[DFT (PBEsol)] PdPt3Se8 (space group R-3, rhombohedral): volume per atom = 19 Å3/atom
[PET-MAD-S 1.6+D3(BJ) (machine-learned potential)] In2Ga3AlAs5P (space group P1, triclinic): volume per atom = 24 Å3/atom